{"formula": "TiTaAl₂", "sg": "P4/mmm", "xc": "GGA-PBEsol", "density of states within about 0.2 eV of the Fermi level [states/eV per atom]": 0.630, "mean Fermi velocity [10⁵ m/s]": 4.698}
{"formula": "RuPt₂Ni", "sg": "P4/mmm", "case": "-3.6% strain applied along the [110] axis", "xc": "GGA-PBEsol", "density of states within about 0.2 eV of the Fermi level [states/eV per atom]": 1.468, "energy relative to the unstrained cell [meV/atom]": 26.85, "uniaxial stress, positive in tension [GPa]": -18.45}
{"formula": "VMo₃P₄", "sg": "Pmm2", "case": "[001] axis strained by +3%, remaining dimensions unchanged", "xc": "GGA-PBE", "density of states within about 0.2 eV of the Fermi level [states/eV per atom]": 0.590, "energy relative to the unstrained cell [meV/atom]": 11.72, "uniaxial stress, positive in tension [GPa]": 8.617}
{"formula": "rock-salt HfN", "xc": "GGA-PBE", "density of states within about 0.2 eV of the Fermi level [states/eV per atom]": 0.314, "mean Fermi velocity [10⁵ m/s]": 10.63}
{"formula": "Pt2AuAg", "sg": "P2/m", "case": "+3.6% shear strain between [010] and [001]", "xc": "GGA-PBEsol", "density of states within about 0.2 eV of the Fermi level [states/eV per atom]": 0.495, "energy relative to the unstrained cell [meV/atom]": 3.353, "shear stress [GPa]": 1.877}
{"formula": "W₂Mo₃", "sg": "C2/m", "case": "-1% strain applied along the [001] axis", "xc": "GGA-PBE", "density of states within about 0.2 eV of the Fermi level [states/eV per atom]": 0.576, "energy relative to the unstrained cell [meV/atom]": 1.587, "uniaxial stress, positive in tension [GPa]": -3.316}
{"formula": "TaSi₄C₅", "sg": "P3m1", "xc": "GFN1-xTB (tight binding)", "density of states within about 0.2 eV of the Fermi level [states/eV per atom]": 0.292}
{"formula": "Ti₂WSi₂Ge₄", "sg": "C2", "xc": "MS2", "density of states within about 0.2 eV of the Fermi level [states/eV per atom]": 0.293}
{"formula": "PtSn₄", "sg": "Ccce", "case": "[001] axis strained by +3%, remaining dimensions unchanged", "xc": "MS2", "density of states within about 0.2 eV of the Fermi level [states/eV per atom]": 0.301}
{"formula": "WReS₂Se₂", "sg": "P-6m2", "xc": "r²SCAN+rVV10", "density of states within about 0.2 eV of the Fermi level [states/eV per atom]": 0.439}
{"formula": "Mo₃Fe₃Ge₂", "sg": "Pmmm", "case": "-4.5% strain applied along the [100] axis", "xc": "DFT-LDA", "remark": "doubtful", "density of states within about 0.2 eV of the Fermi level [states/eV per atom]": 0.947, "spin polarisation near the Fermi level [%]": -11.15, "largest spin moment on one atom [μB]": 2.145}
{"formula": "CaZn2Cu3", "sg": "Cmmm", "case": "-1.5% uniaxial strain along [100]", "xc": "PW91", "remark": "doubtful: the k-mesh, or the interpolation on it, may be too coarse", "density of states within about 0.2 eV of the Fermi level [states/eV per atom]": 0.461}
{"formula": "Ti₂MoVSi₄", "sg": "Pmm2", "case": "under biaxial strain of +3% in the (010) plane", "xc": "r2SCAN meta-GGA", "density of states within about 0.2 eV of the Fermi level [states/eV per atom]": 0.652}
{"formula": "BaHfSe₂", "sg": "R3m", "xc": "GGA-PBEsol", "density of states within about 0.2 eV of the Fermi level [states/eV per atom]": 0.893, "mean Fermi velocity [10⁵ m/s]": 2.029}
{"formula": "Sn₂SiGe₃", "sg": "Imm2", "case": "under biaxial strain of +1% in the (001) plane", "xc": "DFT-LDA", "density of states within about 0.2 eV of the Fermi level [states/eV per atom]": 0.033, "energy relative to the unstrained cell [meV/atom]": 1.747, "mean in-plane stress, positive in tension [GPa]": 1.101}
{"formula": "NbSnS₄", "sg": "P2/m", "case": "[010] axis strained by -2.25%, remaining dimensions unchanged", "xc": "PBE+D3(BJ)", "density of states within about 0.2 eV of the Fermi level [states/eV per atom]": 0.406, "uniaxial stress, positive in tension [GPa]": -2.987}
{"formula": "KCuVN₂", "sg": "P-4m2", "case": "under biaxial strain of -1% in the (001) plane", "xc": "DFT-LDA", "density of states within about 0.2 eV of the Fermi level [states/eV per atom]": 0.470}
{"formula": "LaPt₅", "sg": "P6/mmm", "case": "under biaxial strain of -3% in the (0001) plane", "xc": "GGA-PBEsol", "remark": "doubtful", "density of states within about 0.2 eV of the Fermi level [states/eV per atom]": 0.622}
{"formula": "D022 NbAl₃", "sg": "I4/mmm", "case": "under biaxial strain of +0.75% in the (001) plane", "xc": "GGA-PBEsol", "density of states within about 0.2 eV of the Fermi level [states/eV per atom]": 0.136, "energy relative to the unstrained cell [meV/atom]": 1.764, "mean in-plane stress, positive in tension [GPa]": 2.467}
{"formula": "delta′-NbN", "sg": "P63/mmc", "xc": "r2SCAN meta-GGA", "density of states within about 0.2 eV of the Fermi level [states/eV per atom]": 0.176}
{"formula": "HfSnSe₂Te₂", "case": "sheet, in-plane ε_xx = ε_yy = +1.5%", "xc": "r2SCAN meta-GGA", "density of states within about 0.2 eV of the Fermi level [states/eV per atom]": 0.249}
{"formula": "Hf₂ZrSe₃Te₃", "sg": "Cm", "case": "+2% strain applied along the [010] axis", "xc": "PBE+D3(BJ)", "density of states within about 0.2 eV of the Fermi level [states/eV per atom]": 0.191, "energy relative to the unstrained cell [meV/atom]": 2.328, "uniaxial stress, positive in tension [GPa]": 1.430}
{"formula": "CdCu3O4", "sg": "Pm", "xc": "revTPSS", "density of states within about 0.2 eV of the Fermi level [states/eV per atom]": 0.694}
{"formula": "Ag2AuSn", "sg": "Fm-3m", "case": "on the lattice of Ag2NiSn", "xc": "GGA-PBEsol", "density of states within about 0.2 eV of the Fermi level [states/eV per atom]": 0.234, "mean Fermi velocity [10⁵ m/s]": 11.74}